DFT results

1. ScNbH2 in Pmmm, #47, ε_[100] = +2.4%, uniaxial: r²SCAN volume per atom 12 A^3/atom
2. Ag2CuSn in Pmm2, #25, ε_[001] = -1%, uniaxial: LDA volume per atom 16 A^3/atom
3. HfNbCN in R3m, #160, ε_[1-100] = -3%, uniaxial: PBE volume per atom 11 A^3/atom
4. Mg5SSe4 in R3m, #160: LDA volume per atom 25 A^3/atom